formula; symmetry; case; functional; result
trigonal GST-225; -; (0001) facet; r2SCAN+rVV10; specific surface energy 0.2 J m⁻²
strontium magnesium oxide SrMgO2; Pnma, orthorhombic; -; the study of doping limits (r2SCAN, against HSE06's band edges); "n-type Fermi-level limit below E_C -0.14 eV; p-type doping limit relative to the valence band maximum 0.27 eV"
intermetallic Cr2Rh3; Cmcm, orthorhombic; (100) facet; r2SCAN+rVV10; vacuum work function 4.1 eV
hafnium titanium indium nitride HfTiInN; P-3m1, trigonal; -; DFT-r2SCAN; formation energy per atom -1.2 eV per atom
CrGeS3; R-3; -; DFT-HSE06; calculated bandgap energy 2.5 eV
intermetallic VNi2Ir; P4/mmm, tetragonal; (111) facet; the study of adsorption in the RPA (on RPBE's orbitals and structures); ΔE_RPA(top − best non-top site) for CO -0.20 eV
MnP-type palladium monosilicide; Pnma, orthorhombic; (010) facet, slab: large; DFT-r2SCAN; DFT-r2SCAN adsorption energy of atomic oxygen -1.10 eV
copper(II) metavanadate; P-1, triclinic; -; DFT-HSE06; calculated direct band gap 3.73 eV
lead zirconate titanate 50/50; P4mm, tetragonal; -; r2SCAN+U; cell volume per atom 14 Å³/atom
silicon(IV) sulfide; P2_1/c, monoclinic; -; DFT-HSE06; calculated direct band gap 4.28 eV
K3GdI6; C2; -; DFT-HSE06; "calculated direct band gap 4.36 eV; calculated band gap including spin-orbit coupling 3.81 eV"
titanium indium carbide Ti4In2C; Pnnm, orthorhombic; -; DFT-r2SCAN; "calculated density 6.03 g/cm³; energy above the lowest-energy combination of other phases 121 meV per atom; cohesive energy E_c 4.88 eV per atom; total density of states (TDOS) at E_F 0.48 per eV per atom"
GaAl3As4; P-43m; interstitial Pd; the study of a defect in DD-RSH-CAM (in r2SCAN's lattice); DD-RSH-CAM donor ionization energy 1.80 eV
cesium silver bismuth sulfide CsAg2BiS3; P2_1/c, monoclinic; -; DFT-r2SCAN; formation energy E_f of the most favorable swap defect between two different elements 1.21 eV
cubic Laves phase Ni2Hf; -; (111) facet, nonmagnetic calculation; DFT-PBEsol; specific surface energy 2.4 J m⁻²
CdAg2SiSeS3; Pmn2_1, orthorhombic; -; DFT-HSE06; calculated bandgap energy 1.9 eV